First-principles data

An O atom (bonded to 2 Ga and 1 Zn; 3.11 Å from the defect) at interstitial H (charge +1; as a hydroxyl; nearest metals Ga at 2.4 Å, Zn at 2.5 Å, Zn at 2.7 Å, Zn at 2.7 Å and Zn at 3.2 Å) in low-density a-InGaZnO4 model with ρ = 4.75 g·cm⁻³ was studied in HSE06 on r²SCAN geometries (remark: such values missed their lab check; a learned potential made the glass), where its quadrupole coupling C_Q of ¹⁷O equals 4.82 MHz.
An O atom (bonded to 2 In, 1 Ga and 1 Zn; 3.63 Å from the defect) at an O vacancy holding two H (charge +2; as one H on metal and a hydroxyl; the missing O was bonded to 2 In, 1 Ga and 1 Zn; nearest metals In at 2.1 Å, Zn at 2.2 Å, In at 2.2 Å, Ga at 2.4 Å and Ga at 3.7 Å) in amorphous InGaZnO_x (In/Ga/Zn molar ratio 10/1/1) was studied in HSE06 on r²SCAN geometries (remark: such values missed their lab check; a learned potential made the glass), where its quadrupole coupling C_Q of ¹⁷O equals 3.07 MHz.